With r2SCAN+rVV10, we obtain for the reaction O-H* + Ru(EtCp)2 → O-Ru(EtCp)* + EtCpH (Ru(EtCp)2 = bis(ethylcyclopentadienyl)ruthenium) at a full inhibitor layer of dichlorodimethylsilane (bound by SiMe2Cl2 + H* → SiC2H6Cl* + HCl; 2.8 per nm²), less one molecule per cell, on amorphous SiO$_2$ with 4.1×10¹⁴ OH/cm² (1.45 nm² cell) (remark: not checked against measurements; one patch of a glass that a learned potential made; the slab has a lower form) a saddle-point energy relative to the isolated reactants of 1.63 eV, a transition-state energy relative to the adsorbed state of 2.47 eV, a reaction energy with the products still adsorbed, referenced to the separated reactants of 0.98 eV and an overall reaction energy, separated reactants to separated products of 1.87 eV.
With r2SCAN+rVV10, we obtain for the reaction N-H* + HfCl4 → N-HfCl3* + HCl at a full inhibitor layer of CF3COOH (bound by CF3COOH + NH2* → C2O2F3* + NH3; 3.4 per nm²) on amorphous Si3N4 with 4.3 NH2 and 4.3 NH per nm² (1.16 nm² cell) (remark: not checked against measurements; from a constrained structure, not a true saddle; its edge-sharing tetrahedra may be unusually reactive; one patch of a glass that a learned potential made; the slab has a lower form) a saddle-point energy relative to the isolated reactants of 0.28 eV, a transition-state energy relative to the adsorbed state of 1.37 eV and a ΔE$_{TS}$, inhibited minus uninhibited surface, each at its best site of 1.57 eV.
Calculations on the reaction NH3(g) → NH2* + H* (dissociative adsorption; NH2 goes to the Ga atom and H to the N atom) at two bonded surface atoms (bare Ga and bare N) on clean GaN(10-10) with one In atom substituted at the nearest same-type surface site not bonded to the reaction site (1.32 nm² cell) with r2SCAN+rVV10 (remark: this method missed its lab check on barriers) yield an energy of the transition state above the separated reactants of -0.76 eV and an activation energy of the reverse reaction of 1.86 eV.
Calculations on the reaction SiH3(NSi2H6) → SiH2(NSi2H6)* + H* at a full inhibitor layer of aniline (bound by aniline → C6H6N* + ½ H2; 2.0 per nm²), less one molecule per cell, on bare W(110) (1.48 nm² cell) with optB88-vdW//r2SCAN+rVV10 (remark: not checked against measurements) yield a saddle-point energy relative to the isolated reactants of -4.91 eV, a transition-state energy relative to the adsorbed state of 0.01 eV, a ΔE$_{TS}$, inhibited minus uninhibited surface, each at its best site of 0.45 eV and a reaction energy with the products still adsorbed, referenced to the separated reactants of -5.26 eV.
With ωB97M-V//r2SCAN+rVV10, we obtain for the reaction Hf(NMe2)4 → HfC8H24N4(H)* (in which the surface's O-H bond parts, with what it took from the surface in brackets; Hf(NMe2)4 = tetrakis(dimethylamido)hafnium) at a full inhibitor layer of (diethylamino)trimethylsilane (bound by SiMe3(NEt2) + H* → SiC3H9* + C4H11N; 2.5 per nm²) on amorphous HfO$_2$ with 6.7×10¹⁴ OH/cm² (1.19 nm² cell) (remark: not checked against measurements; one patch of a glass that a learned potential made) a saddle-point energy relative to the isolated reactants of -0.58 eV, a transition-state energy relative to the adsorbed state of 0.44 eV and a ΔE$_{TS}$, inhibited minus uninhibited surface, each at its best site of 2.07 eV.
With r2SCAN+rVV10, we obtain for the reaction HfCl4 → HfCl3* + Cl* at a full inhibitor layer of ethanol (bound by EtOH → C2H5O* + ½ H2; 5.7 per nm²) on Ru (0001), bare (1.57 nm² cell) (remark: not checked against measurements; a higher saddle may lie on the way; from a constrained structure, not a true saddle; the inhibitors move aside, over an unknown barrier; the top may be a constrained point on the way into the layer) a saddle-point energy relative to the isolated reactants of 0.14 eV and a ΔE$_{TS}$, inhibited minus uninhibited surface, each at its best site of 2.95 eV.
With r2SCAN+rVV10, we obtain for the reaction MoCl5 → MoCl4* + Cl* at a full inhibitor layer of 1-hexyne (bound by BuCCH → C6H9* + ½ H2; 5.6 per nm²), less one molecule per cell, on bare TiN(100) (1.78 nm² cell) (remark: not checked against measurements; from a constrained structure, not a true saddle; the inhibitors move aside, over an unknown barrier; the top may be a constrained point on the way into the layer) a saddle-point energy relative to the isolated reactants of -1.34 eV and a ΔE$_{TS}$, inhibited minus uninhibited surface, each at its best site of 4.29 eV.
With rev-vdW-DF2//r2SCAN+rVV10, we obtain for the reaction [C5H7O2]* + Mo(NtBu)2(NMe2)2 → NMe2* + [C5H7O2]Mo(NtBu)2(NMe2) (Mo(NtBu)2(NMe2)2 = bis(tert-butylimido)bis(dimethylamido)molybdenum) at a full inhibitor layer of acetylacetone (enol) (bound by Hacac + OH* → C5H7O2* + H2O; 3.6 per nm²) on amorphous Al$_2$O$_3$ with 7.2×10¹⁴ OH/cm² (1.11 nm² cell) (remark: not checked against measurements; a lower path may exist; from a constrained structure, not a true saddle; one patch of a glass that a learned potential made; the slab has a lower form) a saddle-point energy relative to the isolated reactants of 5.66 eV.
With r2SCAN on r2SCAN+rVV10 geometries, we obtain for the reaction Si-Si + H2 → Si-H + H-Si of one molecule with one Si-Si bond in hydrogenated amorphous silicon carbide (a-SiC:H, 42 at.% H, Si$_{40}$C$_{44}$H$_{60}$ cell) (mean over 3 typical bonds) (remark: barely checked against measurements; the glass is a bond-switching model; probably about 0.2 eV too low, to judge by coupled cluster on molecules; at some sites a higher saddle may lie on the way; at some sites the search may have missed a lower form) a TS energy (relative to the isolated molecule and bare glass) of 3.09 eV.
Calculations on the reaction O-H* + Ru(tmm)(CO)3 → O-Ru(CO)3(tmm·H)* (Ru(tmm)(CO)3 = tricarbonyl(trimethylenemethane)ruthenium) at a full inhibitor layer of pyridine (bound by pyridine + H* → C5H6N*; 1.4 per nm²), less one molecule per cell, on amorphous TiO$_2$ with 4.1×10¹⁴ OH/cm² (1.46 nm² cell) with ωB97M-V//r2SCAN+rVV10 (remark: not checked against measurements; one patch of a glass that a learned potential made) yield a saddle-point energy relative to the isolated reactants of 0.45 eV, a transition-state energy relative to the adsorbed state of 1.14 eV and a reaction energy with the products still adsorbed, referenced to the separated reactants of -0.99 eV.
With rev-vdW-DF2//r2SCAN+rVV10, we obtain for the reaction MoO2Cl2 → MoO2Cl* + Cl* at a full inhibitor layer of butanoic acid (bound by nPrCOOH → C4H7O* + O* + ½ H2; 3.9 per nm²) on Mo (110), bare (1.54 nm² cell) (remark: not checked against measurements; a lower path may exist; the inhibitors move aside, over an unknown barrier; the top may be a constrained point on the way into the layer) a saddle-point energy relative to the isolated reactants of -0.27 eV.
With rev-vdW-DF2//r2SCAN+rVV10, we obtain for the reaction Hf(NMe2)4 → Hf(NMe2)3* + NMe2* (Hf(NMe2)4 = tetrakis(dimethylamido)hafnium) at a full inhibitor layer of hexanethiol (bound by HexSH → C6H13S* + ½ H2; 6.1 per nm²), less one molecule per cell, on bare Cu(111) (1.48 nm² cell) (remark: not checked against measurements; a surface atom is drawn up, over an unknown barrier; from a constrained structure, not a true saddle; its electronic state is in doubt) a saddle-point energy relative to the isolated reactants of 3.68 eV and a transition-state energy relative to the adsorbed state of 4.19 eV.
With r2SCAN on r2SCAN+rVV10 geometries, we obtain for the reaction Si-C + NH3 → Si-NH2 + H-C of one molecule with one Si-C bond in amorphous SiOC (9 at.% C, no H, modeled as Si$_{42}$C$_{10}$O$_{64}$) (at one 2.05 Å bond picked for a low transition state, with the attacked Si bonded to 2 O and 2 C, and the leaving C to 4 Si at angles of 100°, 101° and 113° to the bond) (remark: barely checked against measurements; the glass is a bond-switching model; probably about 0.2 eV too low, to judge by coupled cluster on molecules) a TS energy (relative to the isolated molecule and bare glass) of 0.51 eV and an activation energy E$_a$ from the lowest-energy pre-reaction state at the bond of 0.95 eV.
Calculations on the reaction Si-CH3 + H2 → Si-H + CH4 of one molecule with one Si-CH3 bond in hydrogenated a-SiCN containing 39 atom % H (Si$_{36}$N$_{22}$C$_{28}$H$_{54}$ supercell) (lowest found in a search over such bonds) with r2SCAN+rVV10 (remark: barely checked against measurements; the glass is a bond-switching model; probably about 0.2 eV too low, to judge by coupled cluster on molecules) yield a TS energy (relative to the isolated molecule and bare glass) of 2.56 eV.
With r2SCAN on r2SCAN+rVV10 geometries, we obtain for the reaction Si-O + H2O → Si-OH + H-O of one molecule with one Si-O bond in amorphous Zn2SiO4 (at one 1.66 Å bond picked as typical, with the attacked Si bonded to 4 O, and the leaving O to 2 Si and 1 Zn at angles of 120° and 121° to the bond) (remark: barely checked against measurements; a learned potential made the glass; other bonds change too; probably about 0.2 eV too low, to judge by coupled cluster on molecules; the search is unsure in glasses with a metal; the highest of 2 saddles; includes a lasting rearrangement of the glass) a TS energy (relative to the isolated molecule and bare glass) of 1.68 eV.
Calculations on the reaction Si-N + H2 → Si-H + H-N of one molecule with one Si-N bond in amorphous Si2N2O (at one 1.88 Å bond picked for a low transition state and for a low product, with the attacked Si bonded to 4 N, and the leaving N to 3 Si at angles of 89° and 156° to the bond) with rev-vdW-DF2 on r2SCAN+rVV10 geometries (remark: barely checked against measurements; a learned potential made the glass; probably about 0.2 eV too low, to judge by coupled cluster on molecules) yield a TS energy (relative to the isolated molecule and bare glass) of 1.21 eV and an activation energy E$_a$ from the lowest-energy pre-reaction state at the bond of 0.62 eV.
Calculations on the reaction Si-O + HCl → Si-Cl + H-O of one molecule with one Si-O bond in organosilicate glass (SiCOH) with 25% of the bridging O atoms replaced by CH$_2$ (Si$_{32}$C$_{16}$O$_{48}$H$_{32}$ supercell) (at one 1.63 Å bond picked for a low product, with the attacked Si bonded to 3 O and 1 C, and the leaving O to 2 Si at an angle of 148° to the bond) with rev-vdW-DF2 on r2SCAN+rVV10 geometries (remark: barely checked against measurements; the glass is a bond-switching model; probably about 0.2 eV too low, to judge by coupled cluster on molecules) yield a TS energy (relative to the isolated molecule and bare glass) of 1.45 eV and an activation energy E$_a$ from the lowest-energy pre-reaction state at the bond of 1.56 eV.
Calculations on the reaction Si-C + NH3 → Si-NH2 + H-C of one molecule with one Si-C bond in a-SiBCN containing 8 at.% H (Si$_{28}$B$_{24}$N$_{54}$C$_8$H$_{10}$ cell) (at one 1.93 Å bond picked for a low transition state, with the attacked Si bonded to 3 N and 1 C, and the leaving C to 2 B and 2 Si at angles of 95°, 112° and 129° to the bond) with r2SCAN on r2SCAN+rVV10 geometries (remark: barely checked against measurements; the glass is a bond-switching model; this glass's gap and easiest reactions may be those of defects; probably about 0.2 eV too low, to judge by coupled cluster on molecules) yield a TS energy (relative to the isolated molecule and bare glass) of 0.64 eV and an activation energy E$_a$ from the lowest-energy pre-reaction state at the bond of 1.20 eV.
With rev-vdW-DF2 on r2SCAN+rVV10 geometries, we obtain for the reaction Si-C + HF → Si-F + H-C of one molecule with one Si-C bond in hydrogenated a-SiCN containing 21 atom % H (Si$_{46}$N$_{32}$C$_{26}$H$_{28}$ supercell) (at one 1.88 Å bond picked as typical, with the attacked Si bonded to 4 C, and the leaving C to 1 H and 3 Si at angles of 92°, 113° and 137° to the bond) (remark: barely checked against measurements; the glass is a bond-switching model; this glass's gap and easiest reactions may be those of defects; probably about 0.2 eV too low, to judge by coupled cluster on molecules; the highest of 2 saddles) a TS energy (relative to the isolated molecule and bare glass) of 0.87 eV and an activation energy E$_a$ from the lowest-energy pre-reaction state at the bond of 0.88 eV.
With rev-vdW-DF2 on r2SCAN+rVV10 geometries, we obtain for the reaction Si-Si + HF → Si-F + H-Si of one molecule with one Si-Si bond in Si-rich hydrogenated amorphous silicon nitride (a-SiN:H, 13 at.% H, Si$_{52}$N$_{56}$H$_{16}$ supercell) (at one 2.33 Å bond picked as typical, with the attacked Si bonded to 3 N and 1 Si, and the leaving Si to 2 N and 2 Si at angles of 102°, 111° and 134° to the bond) (remark: barely checked against measurements; the glass is a bond-switching model; other bonds change too; probably about 0.2 eV too low, to judge by coupled cluster on molecules) a TS energy (relative to the isolated molecule and bare glass) of 1.22 eV and an activation energy E$_a$ from the lowest-energy pre-reaction state at the bond of 1.66 eV.